With mBEEF, we obtain for a (110) slab of MgSnBi2 in I-42d (slab thickness = 14.2 Å) (remark: doubtful: it includes the strain energy of another functional's geometry) a surface energy of 0.4 J/m². With MACE-MPA-0 (machine-learned potential), we obtain for SnTeO5 in C2/c a bulk modulus of 42 GPa. Calculations on Pd5SnAs2 in Immm with rev-vdW-DF2 (remark: doubtful: it includes the strain energy of another functional's geometry) yield a formation energy of -0.2 eV per atom. Calculations on a (10-10) slab of Fe3Al2Ge in P63/mmc (slab thickness = 12.6 Å) with hybrid DFT (HSE06) yield a net magnetic moment of 1.2 μB per atom.